{"compound": "short-circuited TiN(111)/Al₀.₆₇Sc₀.₃₃N(0001)/TiN(111) capacitor with a wurtzite film and Ti-terminated electrodes", "system": "8 cation planes thick, ordered alloy with zigzag chains of the rarer cation, rock-salt TiN strained to fit the film, abrupt single-domain model, polarized from bottom to top, with one added N atom in the layer of cation plane 3 from the bottom, one per 55 Å², neutral cell", "method": "RPBE on r²SCAN+rVV10 geometries", "remark": "not checked against measurements; the electrode is strained by up to 5.6%", "added-N formation energy with N₂ at 0 K as reference, no corrections [eV]": 2.83}